Computed values

At the r²SCAN+rVV10 level, IrNaSi (P4/nmm) shows a modulus of elasticity in shear of 42 GPa and a modulus of elasticity of 104 GPa.

At the r2SCAN level, Al₂Ni₂ScSi (Cmcm) shows a theoretical electronic band gap of 0.00 eV.

At the r2SCAN level, Bi₄RhScBa₃ (Cm) shows an enthalpy of formation of -0.93 eV per atom.

According to r2SCAN, CrVGe₂ (P2₁/c) has a volume per atom of 15.4 A^3/atom.